Crystal & Symmetry & Method & Mean density of states in a window of roughly ±0.2 eV centred on E$_{F}$ [states/eV per atom] \\
\hline
Ni3Al4 & C2/m & DFT-PBEsol & 0.257 \\